Simulation summary

Crystal, Symmetry, Case, Method, Bulk elastic modulus [GPa], experiment
Cs₂ReCl₆ (cesium rhenium chloride), Fm-3m, -, SevenNet-l3i5 (machine-learned potential), 9, -
HfO₂ (hafnium oxide), Pa-3, -, MACE-MPA-0 (machine-learned potential), 238, "HfO2 (PbCl2 type, Pnma): bulk modulus 340 GPa"
CsRbAu2, Fm-3m, -, PET-OMAD-S (machine-learned potential), 16, -
MgHgSeTe, Pmm2, on the lattice of CdHgSeTe, PET-OMat-S (machine-learned potential), 31, -